Formula  System  Method  Remark  Result
wz-Al₀.₇₅Sc₀.₂₅N with a cation-site B concentration of 8.33%  (0001) film at -3% biaxial strain, one quasi-random Al32Sc12B4N48 cell  r2SCAN+rVV10  not checked against measurements  √(C33^D/ρ) 9.96 km/s
the aqueous equilibrium [NbO(OH)3(H2O)2] + C2H8O7P2 ⇌ [NbO(C2H6O7P2)(OH)(H2O)2] + 2 H2O  ligand, in any protonation state: 1-hydroxyethane-1,1-diphosphonate  r2SCAN-D4/SMD//B3LYP-D4 with 12 explicit outer waters  not checked against measurements, and ωB97M-V/SMD's mean absolute error on binding constants is 1.8 log units; a species often fell apart among outer waters  logarithm of the equilibrium constant (log_10 K) at 25 °C 7.9